Simulation summary

DFT-LDA run on S2 Se2 Sn1 W1 (Cm), 2D sheet, 1L (remark: doubtful) finished: work function φ = 5.86 eV
r2SCAN meta-GGA run on Ge2 Hf2 Ni1 (C2/m), (010) slab, 5.9 Å thin film finished: work function φ = 4.35 eV
HSE06 hybrid DFT run on C6 Ta1 V5 (C2/m), (010) slab, 13.3 Å thin film finished: work function φ = 4.36 eV
r2SCAN meta-GGA run on Al1 Au2 Pd3 (Cmmm), (010) slab, 6.2 Å thin film (remark: doubtful) finished: work function φ = 5.04 eV
r2SCAN meta-GGA run on Sc2HfIn3 (P4/mmm), (101) surface, 6.1 Å film finished: work function φ = 3.70 eV
DFT (PBEsol) run on Au1 Ir2 Mg3 Y3, (10-10)-cut slab, ~13 Å thick, indexed on the ordered crystal's axes finished: work function φ = 3.04 eV
rev-vdW-DF2 run on Ge1 Ni1 Zr1 (P4/nmm), (100) slab, 13.3 Å thin film finished: work function φ = 4.15 eV
HSE06 hybrid DFT run on Al1 Ru4 Ta3 (P4/mmm), (110) slab, 4.3 Å thin film finished: work function φ = 4.56 eV